First-principles data

Re₃Si₄ (I4/mmm, tetragonal) | DFT (PBEsol) | lowest zone-centre optic mode frequency (negative when imaginary): 72.56 cm-1
4H-ZnS, +2.4% uniaxial strain along [11-20] | B1WC | calculated VBM–CBM gap: 3.15 eV; vs experimental value: unstrained ZnS (4H, P63mc): band gap 3.85 eV
Nb₂TaC₂ (C2/m, monoclinic) | mBEEF | calculated VBM–CBM gap: 0.00 eV
Sn₂TiO₆ (P3̄1m, trigonal) | DFT (LDA) | ΔEf: -2.40 eV per atom